First-principles data

crystal & space group & method & remark & hole effective mass m_h* harmonically averaged over directions [m_0] \\
\hline
rhombohedral In2ZrI6 & R-3 & r2SCAN & doubtful & 0.703 \\